compound	space group	system	theory	remark	result
WMo3Se4Te4	P3m1	+3.38% shear strain between [1-100] and [11-20]	optB88-vdW	-	E_strain 4.577 meV atom⁻¹; tangential stress 1.754 GPa
β-cuprous mercuric iodide	I-42m	-	LDA	-	frequency of the lowest Γ-point optical mode (negative values denote imaginary frequencies) 40.98 cm-1
SnGeSb₂Te₅	R3m	-	LDA	-	average volume per atom 30 Å³ per atom
Si₂CN₄	Aea2	-	r2SCAN+D3(BJ)	doubtful: it includes the strain energy of another functional's geometry	heat of formation -0.8 eV atom⁻¹
BaMgHg₂Al₂	P-3m1	-	r2SCAN-L	-	N(E) within ~0.2 eV of E_F 0.437 states/eV per atom
Au₃SnSb₂	Fmmm	-	LDA	-	average volume per atom 22 Å³ per atom
Zn₅CdTe₆	P31m	-	r²SCAN	-	calculated bandgap 1.6 eV
LaYTl2S4	P2/m	-	GGA-PBEsol	-	hole eff. mass (directional harmonic avg.) 0.352 m_0; VRH shear modulus G 25.70 GPa; VRH Young's modulus 65.49 GPa; Hill-averaged Poisson ratio 0.274; isotropic aggregate V_P 3.716 km/s